DFT results

Calculations on GeO$_{7}$SiY$_{2}$ in Cm, monoclinic with LDA (remark: doubtful: it includes the strain energy of another functional's geometry) yield a formation energy of -3.29 eV per atom.
Calculations on P$_{2}$Sn$_{3}$ in Pn$\bar{3}$m, cubic with r²SCAN yield a formation energy of 0.38 eV per atom.
With vdW-DF-cx, we obtain for GaLiO$_{2}$ in Cmmm, orthorhombic a formation energy of -2.07 eV per atom.
With PBEsol, we obtain for AgO$_{3}$P in R3m, rhombohedral a formation energy of -1.16 eV per atom.